Simulation summary

Crystal & Symmetry & Method & Remark & Result \\
\hline
WSi$_{5}$C$_{6}$ & P3m1, #156 & PET-OMAD-S (machine-learned potential) & - & polycrystalline shear modulus in the Voigt-Reuss-Hill approximation 120.8 GPa; polycrystalline Young's modulus (Hill) 305.9 GPa; elastic stiffness c11 408.5 GPa; elastic stiffness c12 120.0 GPa; elastic stiffness c13 105.1 GPa; elastic stiffness c33 487.8 GPa \\
lithium silver phosphide LiAgP$_{2}$ & C2/m, #12 & PET-MAD-S 1.6 (machine-learned potential) & - & polycrystalline shear modulus in the Voigt-Reuss-Hill approximation 22.22 GPa; polycrystalline Young's modulus (Hill) 55.73 GPa; Voigt-Reuss-Hill Poisson ratio ν$_{VRH}$ 0.254; longitudinal sound velocity v$_{l}$ (polycrystalline) 4.204 km/s; aggregate shear-wave velocity V$_{S}$ 2.413 km/s; Θ$_{D}$ (elastic) 297.8 K \\
niobium vanadium boride NbVB$_{2}$ & Amm2, #38 & MACE-MPA-0 (machine-learned potential) & - & polycrystalline shear modulus in the Voigt-Reuss-Hill approximation 184.5 GPa; polycrystalline Young's modulus (Hill) 459.4 GPa; Voigt-Reuss-Hill Poisson ratio ν$_{VRH}$ 0.245; longitudinal sound velocity v$_{l}$ (polycrystalline) 9.090 km/s; aggregate shear-wave velocity V$_{S}$ 5.284 km/s; Θ$_{D}$ (elastic) 799.8 K \\
barium strontium zinc oxide BaSrZn$_{2}$O$_{4}$ & Pmn2$_{1}$, #31 & rigid-ion Morse (force field) & - & polycrystalline shear modulus in the Voigt-Reuss-Hill approximation 38.98 GPa; polycrystalline Young's modulus (Hill) 102.3 GPa; maximum phonon frequency at Γ (simulation cell) 757.1 cm⁻¹; SrZnO$_{2}$–BaZnO$_{2}$ mixing energy (Pnma endmembers as reference) 7.054 meV/atom; Voigt-Reuss-Hill Poisson ratio ν$_{VRH}$ 0.312; longitudinal sound velocity v$_{l}$ (polycrystalline) 4.914 km/s \\
RbNaAg2Se2 & P-3m1 & PBEsol & - & polycrystalline shear modulus in the Voigt-Reuss-Hill approximation 15.79 GPa; polycrystalline Young's modulus (Hill) 40.93 GPa; elastic stiffness c11 87.61 GPa; elastic stiffness c12 43.84 GPa; elastic stiffness c13 20.94 GPa; elastic stiffness c33 25.99 GPa \\
tantalum tungsten nitride Ta$_{3}$W$_{3}$N$_{4}$ & P4mm, #99 & PET-OMat-S (machine-learned potential) & - & polycrystalline shear modulus in the Voigt-Reuss-Hill approximation 153.3 GPa; polycrystalline Young's modulus (Hill) 397.4 GPa; elastic stiffness c11 530.4 GPa; elastic stiffness c12 317.3 GPa; elastic stiffness c13 180.9 GPa; elastic stiffness c33 526.8 GPa \\
ordered Ti$_{0.75}$Hf$_{0.25}$Al$_{2}$ & P3m1, #156 & MACE-MPA-0 (machine-learned potential) & - & polycrystalline shear modulus in the Voigt-Reuss-Hill approximation 78.29 GPa; polycrystalline Young's modulus (Hill) 197.8 GPa; elastic stiffness c11 252.1 GPa; elastic stiffness c12 77.13 GPa; elastic stiffness c13 89.18 GPa; elastic stiffness c33 239.5 GPa \\
Ga$_{5}$PAs$_{3}$Sb & Imm2, #44 & PET-MAD-S 1.6+D3(BJ) (machine-learned potential) & - & polycrystalline shear modulus in the Voigt-Reuss-Hill approximation 40.36 GPa; polycrystalline Young's modulus (Hill) 100.2 GPa; Voigt-Reuss-Hill Poisson ratio ν$_{VRH}$ 0.242; Vickers hardness (empirical model) 6.094 GPa; longitudinal sound velocity v$_{l}$ (polycrystalline) 4.759 km/s; aggregate shear-wave velocity V$_{S}$ 2.777 km/s \\
cesium barium antimonide CsBaSb & P4/nmm, #129 & PET-OMat-S+D3(BJ) (machine-learned potential) & - & polycrystalline shear modulus in the Voigt-Reuss-Hill approximation 5.87 GPa; polycrystalline Young's modulus (Hill) 15.31 GPa; elastic stiffness c11 21.55 GPa; elastic stiffness c12 5.40 GPa; elastic stiffness c13 9.84 GPa; elastic stiffness c33 26.67 GPa \\
calcium indium germanide CaIn$_{2}$Ge$_{2}$ & P$\bar{3}$m1, #164 & PET-OMAD-S (machine-learned potential) & - & polycrystalline shear modulus in the Voigt-Reuss-Hill approximation 27.72 GPa; polycrystalline Young's modulus (Hill) 69.99 GPa; elastic stiffness c11 96.63 GPa; elastic stiffness c12 40.52 GPa; elastic stiffness c13 24.57 GPa; elastic stiffness c33 76.22 GPa \\
Cs$_{2}$ThPbSeS$_{3}$ & Pm, #6 & PBEsol & - & polycrystalline shear modulus in the Voigt-Reuss-Hill approximation 19.81 GPa; polycrystalline Young's modulus (Hill) 50.53 GPa; Voigt-Reuss-Hill Poisson ratio ν$_{VRH}$ 0.275; longitudinal sound velocity v$_{l}$ (polycrystalline) 3.339 km/s; aggregate shear-wave velocity V$_{S}$ 1.860 km/s \\
LiAgAlGaS$_{4}$ & I$\bar{4}$, #82 & PET-OMat-S (machine-learned potential) & - & polycrystalline shear modulus in the Voigt-Reuss-Hill approximation 23.16 GPa; polycrystalline Young's modulus (Hill) 60.79 GPa; maximum phonon frequency at Γ (simulation cell) 434.0 cm⁻¹; LiAgAl$_{2}$S$_{4}$–LiAgGa$_{2}$S$_{4}$ mixing energy (I$\bar{4}$2m endmembers as reference) 0.911 meV/atom; Voigt-Reuss-Hill Poisson ratio ν$_{VRH}$ 0.312; longitudinal sound velocity v$_{l}$ (polycrystalline) 5.015 km/s \\
Ti$_{2}$PdTe$_{3}$Se$_{3}$ & R3, #146 & rVV10 & - & polycrystalline shear modulus in the Voigt-Reuss-Hill approximation 13.52 GPa; polycrystalline Young's modulus (Hill) 35.68 GPa; elastic stiffness c11 72.44 GPa; elastic stiffness c12 27.74 GPa; elastic stiffness c13 19.31 GPa; elastic stiffness c33 37.61 GPa \\
ordered Cd$_{0.25}$Zn$_{0.75}$O & R3m, #160 & Hartree-Fock & - & polycrystalline shear modulus in the Voigt-Reuss-Hill approximation 44.73 GPa; polycrystalline Young's modulus (Hill) 120.8 GPa; elastic stiffness c11 208.6 GPa; elastic stiffness c12 96.11 GPa; elastic stiffness c13 85.53 GPa \\
Pt$_{2}$CuZn intermetallic & P4/mmm, #123 & MACE-MPA-0 (machine-learned potential) & - & polycrystalline shear modulus in the Voigt-Reuss-Hill approximation 63.27 GPa; polycrystalline Young's modulus (Hill) 168.9 GPa; elastic stiffness c11 243.3 GPa; elastic stiffness c12 138.9 GPa; elastic stiffness c13 147.7 GPa; elastic stiffness c33 189.4 GPa \\
vanadium thallium fluoride VTl$_{2}$F$_{4}$ & I4/mmm, #139 & PET-OMat-S (machine-learned potential) & - & polycrystalline shear modulus in the Voigt-Reuss-Hill approximation 8.74 GPa; polycrystalline Young's modulus (Hill) 24.49 GPa; elastic stiffness c11 92.77 GPa; elastic stiffness c12 22.78 GPa; elastic stiffness c13 24.42 GPa; elastic stiffness c33 52.78 GPa \\
Cs$_{5}$HBr$_{4}$ & I4/m, #87 & PBEsol & - & polycrystalline shear modulus in the Voigt-Reuss-Hill approximation 5.78 GPa; polycrystalline Young's modulus (Hill) 14.78 GPa; elastic stiffness c11 23.91 GPa; elastic stiffness c12 6.08 GPa; elastic stiffness c13 2.99 GPa; elastic stiffness c33 28.41 GPa \\
AlGaNP & P1, #1 & PET-MAD-S 1.6+D3(BJ) (machine-learned potential) & - & polycrystalline shear modulus in the Voigt-Reuss-Hill approximation 67.73 GPa; polycrystalline Young's modulus (Hill) 170.9 GPa; maximum phonon frequency at Γ (simulation cell) 694.9 cm⁻¹; Voigt-Reuss-Hill Poisson ratio ν$_{VRH}$ 0.261; Vickers hardness (empirical model) 10.23 GPa; longitudinal sound velocity v$_{l}$ (polycrystalline) 7.302 km/s \\
lanthanum platinum iodide LaPtI & P$\bar{3}$m1, #164 & MACE-MPA-0+D3(BJ) (machine-learned potential) & - & polycrystalline shear modulus in the Voigt-Reuss-Hill approximation 8.53 GPa; polycrystalline Young's modulus (Hill) 23.03 GPa; elastic stiffness c11 48.64 GPa; elastic stiffness c12 29.99 GPa; elastic stiffness c13 14.30 GPa; elastic stiffness c33 29.81 GPa \\
scandium hafnium carbide ScHfC$_{2}$ & P6$_{3}$/mmc, #194 & MACE-MPA-0 (machine-learned potential) & - & polycrystalline shear modulus in the Voigt-Reuss-Hill approximation 113.2 GPa; polycrystalline Young's modulus (Hill) 286.7 GPa; elastic stiffness c11 401.0 GPa; elastic stiffness c12 125.2 GPa; elastic stiffness c13 126.3 GPa; elastic stiffness c33 299.8 GPa \\
HfNbRh$_{6}$ intermetallic & P4/mmm, #123 & PET-OMat-S (machine-learned potential) & - & polycrystalline shear modulus in the Voigt-Reuss-Hill approximation 129.5 GPa; polycrystalline Young's modulus (Hill) 327.0 GPa; elastic stiffness c11 422.1 GPa; elastic stiffness c12 94.59 GPa; elastic stiffness c13 168.1 GPa; elastic stiffness c33 354.8 GPa \\
PdCo$_{2}$Sn$_{4}$ intermetallic & R$\bar{3}$m, #166 & SevenNet-0 (machine-learned potential) & - & polycrystalline shear modulus in the Voigt-Reuss-Hill approximation 32.25 GPa; polycrystalline Young's modulus (Hill) 88.48 GPa; elastic stiffness c11 154.0 GPa; elastic stiffness c12 100.2 GPa; elastic stiffness c13 96.71 GPa; elastic stiffness c33 141.1 GPa \\
Ga$_{2}$AlB$_{2}$P$_{5}$ & R3m, #160 & PET-OMAD-S (machine-learned potential) & - & polycrystalline shear modulus in the Voigt-Reuss-Hill approximation 57.95 GPa; polycrystalline Young's modulus (Hill) 146.1 GPa; elastic stiffness c11 176.2 GPa; elastic stiffness c12 58.95 GPa; elastic stiffness c13 53.13 GPa; elastic stiffness c33 236.2 GPa \\
CoIr3Pt8 & C2/m & r²SCAN & doubtful & polycrystalline shear modulus in the Voigt-Reuss-Hill approximation 108.5 GPa; polycrystalline Young's modulus (Hill) 288.7 GPa; maximum phonon frequency at Γ (simulation cell) 205.2 cm⁻¹; IrPt$_{2}$–CoPt$_{2}$ mixing energy (Immm endmembers as reference) -22.61 meV/atom; Voigt-Reuss-Hill Poisson ratio ν$_{VRH}$ 0.330; longitudinal sound velocity v$_{l}$ (polycrystalline) 4.557 km/s \\